Computed values

formula & space group & case & functional & average nearest-neighbour interatomic distance [angstrom] & height difference between the highest and lowest nuclei in the film [angstrom] & separation of the closest pair of atoms [angstrom] \\
\hline
Pb$_{2}$AlCo$_{2}$ & P-3m1 & (10-10) face, thickness t = 3.5 Å & LDA & 2.430 & 3.010 & 2.328 \\
VTiO$_{4}$ & Cmmm & (100) face, thickness t = 9.7 Å & PBEsol & 1.853 & 8.907 & 1.767 \\